PBEsol gives a neutral Si vacancy in orthorhombic tridymite (SiO2) (C2221) (36-atom cell) a mean radial displacement of the defect's first coordination shell (positive outward) of -0.236 Å and a largest atomic shift in the host crystal of 0.968 Å.